At the SevenNet-l3i5 (machine-learned potential) level, CrMnSb2 (space group Pnnm) shows a formation energy of -0.03 eV per atom.
At the GFN1-xTB (tight binding) level, InGa4BN6 (space group Cm) shows a volume of 12.2 Å³ per atom.
According to r2SCAN, NiAl (space group P4/nmm) (on the lattice of NiCu) has a density of states within about 0.2 eV of the Fermi level of 0.487 states/eV per atom and a mean Fermi velocity of 5.423 10⁵ m/s.
At the SevenNet-0 (machine-learned potential) level, Co3Sn2Se2 (space group R-3m) shows a volume of 16.9 Å³ per atom.
At the AM05 level, Ta2Sn (space group P63/mmc) (remark: doubtful: it includes the strain energy of another functional's geometry) shows a formation energy of 0.15 eV per atom.
According to PBE, SnZnTe2 (space group P4/mmm) has a density of states within about 0.2 eV of the Fermi level of 0.590 states/eV per atom and a mean Fermi velocity of 7.075 10⁵ m/s.
At the PBE level, PdPtGe2 (space group P4mm) (started as Pmm2) shows a density of states at the Fermi level of 0.161 states/eV per atom, a mean Fermi velocity of 9.495 10⁵ m/s and an energy relative to the P4mm structure of 0.00 meV/atom.
According to PET-MAD-S 1.6 (machine-learned potential), Al5GaSb6 (space group P31m) has an elastic constant C44 of 22.18 GPa, a Poisson's ratio (Hill average) of 0.271, a Vickers hardness (empirical estimate) of 4.195 GPa, a longitudinal speed of sound in a polycrystal of 4.483 km/s, a transverse speed of sound in a polycrystal of 2.514 km/s and an elastic Debye temperature of 269.8 K.
At the AM05 level, Zr2N (space group P42/mnm) shows a computed band gap of 0.00 eV.
At the PET-MAD-S 1.6 (machine-learned potential) level, InGaAl2N4 (space group Cm) shows a formation energy of -0.97 eV per atom.
In the lab, RbF (Fm-3m) shows a bulk modulus of 26.2 GPa. According to MACE-MPA-0 (machine-learned potential), rock-salt RbF has a bulk modulus of 23 GPa.
According to r2SCAN, Ru2TaSn (space group Fm-3m) (remark: doubtful: the cell is unstable against strain in DFT) has an elastic constant C11 of 162.4 GPa, an elastic constant C12 of 280.7 GPa and an elastic constant C44 of 71.97 GPa.